{"formula": "Tl6Al4Ga2S3Se9", "sg": "Cm", "xc": "r2SCAN+D3(BJ)", "enthalpy of mixing ΔH_mix from the P3m1 end members Tl2Ga2SSe3 and Tl2Al2SSe3 [meV/atom]": -5.621}
{"formula": "Tl6Al5GaS3Se9", "sg": "P31m", "xc": "MACE-MPA-0 (machine-learned potential)", "remark": "doubtful: it includes the strain energy of another functional's geometry", "enthalpy of mixing ΔH_mix from the P3m1 end members Tl2Ga2SSe3 and Tl2Al2SSe3 [meV/atom]": -1.386}